Calculations on Im-3m Na(111) on P63/mmc NiSb(0001), fit 4 with r2SCAN+rVV10 yield a shortest distance across of 3.05 Å.
Calculations on bcc Nb(110) on top of hexagonal BN(0001) with r2SCAN+rVV10 yield a shortest distance across of 2.31 Å and an interface dipole of 1.43 eV.
Calculations on P63/mmc Mg(0001) on P-62m SrAs(10-10) with r2SCAN+rVV10 yield a shortest distance across of 2.72 Å and an interface dipole of 1.20 eV.
With r2SCAN+rVV10, we obtain for tetragonal TiAl(110) on top of cubic RbCl(100) a shortest distance across of 2.67 Å and an interface dipole of 2.01 eV.